compound	symmetry	case	theory	IP [eV]
MgMnGa4Se8	P-4	(100) surface, ending in Se over half a plane of Se and MnGa2, from the bulk band edges	r2SCAN+rVV10	6.68